one additional B atom incorporated in an amorphous Ti₃₅Si₂₂N₄₃ matrix (in one cell, at the most stable site, with nearby atoms N 1.48, Si 2.05, Si 2.14, Ti 2.26, Ti 2.33, Ti 2.52, Ti 2.88 Å away) was studied in DFT-r2SCAN (remark: a learned potential made the glass), where its Bader charge of B equals -0.26 e, its rough partial volume of B equals 2.2 Å³, its change in the cell's magnetic moment on adding B equals -2.04 μB and its largest displacement of a host atom (one of Ti) equals 0.25 Å.